Computed values

aqueous reaction in which the HO2⁻ anion oxidizes the germanium–silicon bond of the SiGe model cluster GeH2F-SiH3, stepwise oxidation mechanism, 3 additional explicit waters, etchant concentration 1 mol/L / LC-ωPBE-D3(BJ)/SMD//B3LYP-D4 (remark: this method missed its lab check; no saddle was found, so a constrained structure stands in for it) / free energy at 25 °C of the third activated complex (cleavage of the Ge-Si bond) with the separated reactants taken as zero: 24.1 kJ mol⁻¹